Simulation summary

With DFT-PBEsol, we obtain for a substitutional Ba impurity at the Gd site ($\mathrm{Ba_{Gd}}$) in Pu2C3-type Gd$_{2}$C$_{3}$ (12.5% Ba-doped) an average DOS within approximately ±0.4 eV of the Fermi level of 0.554 states/eV per atom, a spin polarization near the Fermi level of -34.47 %, a net magnetic moment of the simulation cell (spin only) of 49.38 μB and a largest on-site spin moment of 6.915 μB.